DFT results

Within r2SCAN with spin–orbit coupling, electrons in the conduction band of PbK₄O₄ (P1̄, triclinic) is found to have a Seebeck coefficient at 600 K and a carrier concentration of 1e+18 cm⁻³ of -512 μV K⁻¹, a Seebeck coefficient at 600 K and a carrier concentration of 1e+19 cm⁻³ of -316 μV K⁻¹, a Seebeck coefficient at 600 K and a carrier concentration of 1e+20 cm⁻³ of -139 μV K⁻¹ and a Seebeck coefficient at 600 K and a carrier concentration of 1e+21 cm⁻³ of -28 μV K⁻¹.